When Pb₃Cd₃S₂Se₄ (No. 99) ((110) plane strained biaxially by -0.8%) is calculated with r2SCAN meta-GGA (remark: doubtful: the result may have an error that comes from the set-up or the analysis), the longest Pb–neighbour distance in the first coordination sphere is 3.196 Å.
We ran HSE06@PBE on W2Se3S (Cm) and found that its theoretical direct band gap is 1.876 eV.
When TlFeO3 (R-3c) (-1% biaxial strain in the (10-10) plane) is calculated with GGA-PBE, the unit-cell parameter c is 13.13 Å, the ρ is 9.125 g/cm³, the avg. NN distance r_NN is 2.018 Å, the distance from oxygen to the closest atom in its first coordination shell is 1.955 Å, the longest O–neighbour distance in the first coordination sphere is 1.986 Å and the strain perpendicular to the (101̄0) plane is 0.844 %.
When InGaSSe (No. 187) is calculated with r2SCAN+rVV10 (remark: without LO-TO splitting), the maximum zone-center phonon frequency (no LO-TO splitting) is 326 cm^-1.